First-principles data

r²SCAN predicts that tetragonal SrPdPtIn2 intermetallic (space group P4/nmm) has a volume of 23 Å³ per atom.
r²SCAN gives Zr6O (space group Pnma) a volume of 20 Å³ per atom.
r2SCAN+rVV10 predicts that monoclinic actinium mercury sulfide Ac2HgS4 (space group C2/m) has a volume of 31 Å³ per atom.
r²SCAN predicts that Ca2La2In2N (space group I41/amd) has a volume of 26 Å³ per atom.
r²SCAN predicts that rhombohedral lithium indium protactinium sulfide LiIn2PaS6 (space group R3) has a volume of 23 Å³ per atom.
r²SCAN predicts that monoclinic Fe3Pt4Cu2 intermetallic (space group C2/m) has a volume of 14 Å³ per atom.
r²SCAN predicts that tetragonal TaNbRu2 intermetallic (space group P4/mmm) has a volume of 16 Å³ per atom.
r²SCAN gives orthorhombic NiCuGa6 intermetallic (space group Cmmm) a volume of 16 Å³ per atom.